1. MgCN₂, (112̄0) slab, about 8 Å thick, with Cd for the outermost Mg: HISS+SOC calculated smallest direct gap 4.444 eV
2. HfTaTi2Se8 [C2/m], sheet, 1 layer: r2SCAN+D3(BJ) cleavage energy 0.40 J/m²
3. BaCa₂MgSe₄ [No. 63], Se-site Br (next to 4 Ca), 1 in 16: MS-PBEl (remark: doubtful: it includes the strain energy of another functional's geometry) substitution energy 0.86 eV
4. Ti₄Cu₂Al₃Pt [No. 38]: EAM (force field) shear modulus (Hill average) 30.63 GPa, Young's modulus (Hill average) 82.16 GPa, highest zone-centre vibration of the computed cell 295.3 cm⁻¹, energy of mixing from Ti2CuAl2 and Ti2CuPt2 in the I4mm structure 24.05 meV/atom, Poisson's ratio (Hill average) 0.341, longitudinal speed of sound in a polycrystal 4.524 km/s